Simulation summary

crystal, symmetry, method, hole mass (harmonic mean over directions) [m_e], shear modulus (Hill average) [GPa], Young's modulus (Hill average) [GPa], highest zone-centre vibration of the computed cell [cm⁻¹], energy of mixing from Al2WO6 and In2WO6 in the P-31m structure [meV/atom], Poisson's ratio (Hill average)
AlInWO6, P312, HSE12+SOC, 0.925, 142.3, 359.4, 883.1, 40.67, 0.263